Simulation summary

formula	symmetry	functional	wavelength at the reflectance minimum [nm]	reflectance at the dip [%]
Cu6TiVSe8	P-4m2, tetragonal	DFT (r2SCAN)	520	25
rock-salt ThSb	-	r²SCAN+rVV10	690	23